Computed values

r2SCAN run on near-interface Si vacancy bearing 3 H atoms in the Si3N4/Si(001) stack, d_int = 3.8 Å (in Si, from interface #1) (remark: one site in one model; the defect moves or rebonds away from this site; includes a wider rearrangement of the stack; not checked against measurements) finished: binding energy relative to 3 free H atoms (positive if bound), Fermi level at the CBM of Si = 8.66 eV